r2SCAN+rVV10 gives an S atom (in a molecule with no bond to the surface; bonded to H and C; accepting an H bond from O) of intact adsorbed EtSH on a-SiO<sub>2</sub> (4.1 OH/nm²) (surface concentration Γ = 0.69 nm⁻²) (remark: one small patch, and a learned potential made the glass; the surface is metastable, as it has a lower form) a bond length d(S-H) of 1.35 Å, a bond length d(S-C) of 1.83 Å, an acceptor···H separation in the H bond accepted from O–H of 2.18 Å and a height z (z = 0 at the top heavy atom of the adsorbate-free surface) of 0.3 Å.